gas-phase dissociative ionization e⁻ + In(NEtMe)3 → In(NEtMe)2 + NEtMe⁺ (rearranged) + 2 e⁻
functional: B2GP-PLYP-D3(BJ)//ωB97X-D3(BJ)
remark: not checked against measurements
thermochemical onset at 0 K: 7.52 eV

gas-phase dissociative attachment (e + TiCl(NH2)2 → NH2 + TiCl(NH2)⁻)
functional: r²SCAN-D4//ωB97X-D3(BJ)
remark: not checked against measurements
thermochemical onset at 0 K: 3.34 eV

gas-phase DEA reaction TaHF + e⁻ → TaH⁻ + F
functional: B2GP-PLYP-D3(BJ)//ωB97X-D3(BJ)
remark: not checked against measurements; a ground state's spin is unsure
thermochemical onset at 0 K: 5.69 eV

the gas-phase dissociative ionization e⁻ + GaMe2(PH3) → GaMe2 + PH3⁺ + 2 e⁻
functional: CCSD(T)//ωB97X-D3(BJ)
remark: not checked against measurements
thermochemical onset at 0 K: 10.10 eV

the gas-phase dissociative electron attachment e⁻ + CF3SO3H → CF3SO2⁻ + OH, parent molecule: trifluoromethanesulfonic acid
functional: B2GP-PLYP-D3(BJ)//ωB97X-D3(BJ)
remark: not checked against measurements
thermochemical onset at 0 K: 0.23 eV

dissociative electron capture by gaseous AlCl(PH3) to give Al(PH3) + Cl⁻
functional: r²SCAN-D4//ωB97X-D3(BJ)
remark: not checked against measurements
thermochemical onset at 0 K: 1.24 eV

the gas-phase dissociative ionization e⁻ + SbCl2I → SbCl2⁺ + I + 2 e⁻
functional: r²SCAN-D4//ωB97X-D3(BJ)
remark: not checked against measurements
thermochemical onset at 0 K: 10.50 eV

dissociative electron capture by Li(O2CH) to form Li + O2CH⁻ in the gas phase
functional: CCSD(T)//ωB97X-D3(BJ)
remark: not checked against measurements
thermochemical onset at 0 K: 1.89 eV

gas-phase ion-pair formation e⁻ + GaMe(vinyl) → GaMe⁺ + C2H3⁻ + e⁻
functional: PBE0-D3(BJ)//ωB97X-D3(BJ)
remark: not checked against measurements
thermochemical onset at 0 K: 8.98 eV

gas-phase dissociative electron attachment e⁻ + InMe2Br → InMe2 + Br⁻
functional: r²SCAN-D4//ωB97X-D3(BJ)
remark: not checked against measurements
thermochemical onset at 0 K: 0.47 eV

gas-phase ion-pair formation e⁻ + Te(NH2)(NEtMe) → Te(NEtMe)⁺ + NH2⁻ + e⁻
functional: PBE0-D3(BJ)//ωB97X-D3(BJ)
remark: not checked against measurements; a ground state's spin is unsure
thermochemical onset at 0 K: 8.95 eV

gas-phase dissociative electron attachment e⁻ + Ni(EtCp)(OH) → Ni(OH) + EtCp⁻
functional: B2GP-PLYP-D3(BJ)//ωB97X-D3(BJ)
remark: not checked against measurements; spin-contaminated; an electronic state is unsure
thermochemical onset at 0 K: 2.07 eV

gas-phase dissociative ionization e⁻ + Hf(OMe)2 → Hf(OMe)⁺ + OCH3 + 2 e⁻
functional: ωB97M-V//ωB97X-D3(BJ)
remark: not checked against measurements
thermochemical onset at 0 K: 11.23 eV

the gas-phase dissociative ionization e⁻ + YCl2Br → YCl2⁺ + Br + 2 e⁻
functional: ωB97M-V//ωB97X-D3(BJ)
remark: not checked against measurements
thermochemical onset at 0 K: 11.17 eV

gas-phase dissociative electron attachment e⁻ + Ru(C4H6)(CO)3 → Ru(CO)3⁻ + 1,3-C4H6, ligand: butadiene
functional: ωB97M-V//ωB97X-D3(BJ)
remark: not checked against measurements
thermochemical onset at 0 K: 1.19 eV

gas-phase dissociative ionization e⁻ + MoCl2(NMe2) → MoCl2 + NMe2⁺ + 2 e⁻
functional: CCSD(T)//ωB97X-D3(BJ)
remark: not checked against measurements; a ground state's spin is unsure; the ion is taken intact, though it has a lower isomer
thermochemical onset at 0 K: 12.46 eV

gas-phase dissociative ionization e⁻ + SeMe(SiH3) → Se(SiH3) + CH3⁺ + 2 e⁻
functional: ωB97M-V//ωB97X-D3(BJ)
remark: not checked against measurements
thermochemical onset at 0 K: 12.35 eV

gas-phase ion-pair formation e⁻ + FeMe2 → FeMe⁺ + CH3⁻ + e⁻
functional: B2GP-PLYP-D3(BJ)//ωB97X-D3(BJ)
remark: not checked against measurements
thermochemical onset at 0 K: 9.67 eV

gas-phase dissociative ionization e⁻ + n-C5H12 → nPr⁺ (rearranged) + C2H5 + 2 e⁻, parent molecule: pentane
functional: PBE0-D3(BJ)//ωB97X-D3(BJ)
thermochemical onset at 0 K: 10.77 eV

gas-phase dissociative ionization e⁻ + HfCpBr → HfBr + Cp⁺ + 2 e⁻
functional: CCSD(T)//ωB97X-D3(BJ)
remark: not checked against measurements; a ground state's spin is unsure
thermochemical onset at 0 K: 13.03 eV

gas-phase EI fragmentation pathway HOCO + e⁻ → [CO]⁺ + OH + 2e⁻, parent molecule: hydroxyformyl radical
functional: B2GP-PLYP-D3(BJ)//ωB97X-D3(BJ)
remark: not checked against measurements
thermochemical onset at 0 K: 15.09 eV

gas-phase dissociative ionization e⁻ + Mo(EtCp)2H → Mo(EtCp)2⁺ + H + 2 e⁻
functional: B2GP-PLYP-D3(BJ)//ωB97X-D3(BJ)
remark: not checked against measurements
thermochemical onset at 0 K: 8.42 eV

the gas-phase dissociative electron attachment e⁻ + Si(OMe)3(OCH2CF3) → Si(OMe)3 + OCH2CF3⁻
functional: r²SCAN-D4//ωB97X-D3(BJ)
remark: not checked against measurements
thermochemical onset at 0 K: 2.71 eV

gas-phase ion-pair formation e⁻ + AlMe(acac) → AlMe⁺ + acac⁻ + e⁻, acac: acetylacetonato
functional: r²SCAN-D4//ωB97X-D3(BJ)
remark: not checked against measurements
thermochemical onset at 0 K: 9.16 eV